DFT results

Zn2InAl2 (No. 139) was studied in r2SCAN, where its reflectivity at 450 nm equals 82 %, its reflectivity at 550 nm equals 79 %, its reflectivity at 633 nm equals 74 % and its reflectivity at 650 nm equals 74 %.
Within r2SCAN, Hf8Pd3Ag (No. 123) is found to have a reflectivity at 450 nm of 53 %, a reflectivity at 550 nm of 54 %, a reflectivity at 633 nm of 58 % and a reflectivity at 650 nm of 58 %.
LaZnAl (No. 74) was studied in r2SCAN, where its reflectivity at 450 nm equals 65 %, its reflectivity at 550 nm equals 66 %, its reflectivity at 633 nm equals 62 % and its reflectivity at 650 nm equals 62 %.
Pd3CuAg2 (No. 164) was studied in r2SCAN, where its reflectivity at 450 nm equals 56 %, its reflectivity at 550 nm equals 59 %, its reflectivity at 633 nm equals 61 % and its reflectivity at 650 nm equals 62 %.
Within r2SCAN, Sc6AsS5 (C2/m) is found to have a reflectivity at 450 nm of 12 %, a reflectivity at 550 nm of 28 %, a reflectivity at 633 nm of 58 % and a reflectivity at 650 nm of 63 %.
Within r2SCAN, Sc4MgZn3 (P4/mmm) is found to have a reflectivity at 450 nm of 48 %, a reflectivity at 550 nm of 52 %, a reflectivity at 633 nm of 55 % and a reflectivity at 650 nm of 56 %.
Pt5GeAs (P4/mmm) was studied in r2SCAN, where its reflectivity at 450 nm equals 63 %, its reflectivity at 550 nm equals 65 %, its reflectivity at 633 nm equals 63 % and its reflectivity at 650 nm equals 62 %.
Ba3Mg4Zn4 (No. 71) was studied in r2SCAN, where its reflectivity at 450 nm equals 67 %, its reflectivity at 550 nm equals 72 %, its reflectivity at 633 nm equals 68 % and its reflectivity at 650 nm equals 68 %.
PtB (No. 2) was studied in r2SCAN, where its reflectivity at 450 nm equals 43 %, its reflectivity at 550 nm equals 45 %, its reflectivity at 633 nm equals 45 % and its reflectivity at 650 nm equals 44 %.
Within r2SCAN, MgPt2Al9 (No. 141) is found to have a reflectivity at 450 nm of 68 %, a reflectivity at 550 nm of 66 %, a reflectivity at 633 nm of 69 % and a reflectivity at 650 nm of 69 %.
Within r2SCAN, Ag4Zn3Al (No. 139) is found to have a reflectivity at 450 nm of 68 %, a reflectivity at 550 nm of 70 %, a reflectivity at 633 nm of 72 % and a reflectivity at 650 nm of 73 %.
HfPd2Zn (Fm-3m) was studied in r2SCAN, where its reflectivity at 450 nm equals 33 %, its reflectivity at 550 nm equals 30 %, its reflectivity at 633 nm equals 47 % and its reflectivity at 650 nm equals 57 %.